Crystal	Space group	Case	Theory	ρ [g/cc]	Average nearest-neighbour interatomic distance [Å]	Cell parameter a [Å]	Unit-cell parameter b [Å]	Length of lattice vector c [Å]	Mean interatomic distance between zirconium and its 6 nearest neighbouring atoms [Å]
BaSrZrSnO6	Pmmm	1 + 1 superlattice	PBE	6.053	2.254	4.194	5.886	5.900	2.094